Computed values

[r²SCAN] Ca2CuGa3 in Pmm2: hyperbolic bandwidth = 0.00 eV, mean ε2 over 800–2500 nm (interband only, no Drude term) = 20
[r2SCAN+rVV10 shifted to the HSE06 gap] VOF3 in P2_1/c: refractive index (589 nm, 34° from c) = 1.68, refractive index nb at 589 nm = 1.79, principal refractive index at 589 nm (52° from a) = 1.90
[r²SCAN] Ca2AgZn3 in Fmmm: reflectance (λ = 450 nm) = 73 %, reflectance (λ = 550 nm) = 68 %, reflectance (λ = 633 nm) = 66 %, reflectance (λ = 650 nm) = 67 %
[r²SCAN] Zr2Ir3Al9 in Cmcm: electric field gradient (EFG) Vzz at zirconium nuclei = -2.17 ×10²¹ V/m², quadrupole asymmetry parameter for zirconium = 0.20, Zr quadrupolar coupling magnitude = 9.23 MHz, highest nuclear quadrupole resonance frequency of zirconium = 2.75 MHz
[r²SCAN] Bi3O2(AsO4)2 in P-1: E_above_hull = 59 meV per atom, crystal binding energy relative to isolated atoms = 4.04 eV per atom, theoretical density = 7.42 g/cm3, ΔHf (incl. SOC) = -1.204 eV per atom
[r²SCAN] SrPd2GaGe in P4/nmm: ⟨q_Bader⟩(Sr) = 1.41 e, ⟨q_Bader⟩(Pd) = -0.78 e, ⟨q_Bader⟩(Ga) = 0.20 e, ⟨q_Bader⟩(Ge) = -0.05 e
[r²SCAN] Sr3CuNb2O9 in C2/m: effective hole mass mh parallel to [10−1] = 0.61 m_e, effective mass of holes in a direction inclined at 22° to [101] = 14 m_e, effective hole mass parallel to b = 14 m_e
[r²SCAN] K2Pd3As in R-3m: Drude plasma energy ħΩ_p = 3.54 eV, root mean square (RMS) electron velocity on the Fermi surface = 6.47 ×10⁵ m/s, ρλ = 25.5 ×10⁻¹⁶ Ω m², minimum plasma frequency = 3.50 eV, maximum Drude plasma frequency = 3.57 eV, ρλ product along the best axis = 25.3 ×10⁻¹⁶ Ω m²
[r²SCAN] Mo3Al4Ge2 in C2: electric field gradient (EFG) Vzz at germanium nuclei = -6.33 ×10²¹ V/m², quadrupole asymmetry parameter for germanium = 0.18, Ge quadrupolar coupling magnitude = 30.0 MHz, highest nuclear quadrupole resonance frequency of germanium = 4.99 MHz
[r²SCAN] LaTiNbIr2 in I-4m2: optical dielectric constant (real part, 633 nm) = 1.9, imaginary part of the relative permittivity at 633 nm = 25
[r²SCAN] CuFe3Cr8S16 in P-4m2: electric field gradient (EFG) Vzz at copper nuclei = -0.09 ×10²¹ V/m², quadrupole asymmetry parameter for copper = 0.00, Cu quadrupolar coupling magnitude = 0.466 MHz, highest nuclear quadrupole resonance frequency of copper = 0.233 MHz
[r²SCAN] Na5AgS3 in C2/c: mean Na Bader volume = 9.8 Å^3, mean Ag Bader volume = 26.7 Å^3, mean S Bader volume = 41.1 Å^3